DFT results

r²SCAN ΔSCF on r²SCAN+rVV10 geometries predicts that a C atom (bonded to 2 F, and to 2 Rh of the surface) of intact adsorbed CF2 on bare Rh(111) (coverage 1.01 per nm²) (remark: its lab check passed, but had no case like this) has a C 1s core-level binding energy relative to E_F (calibrated against one experimental peak) of 286.93 eV.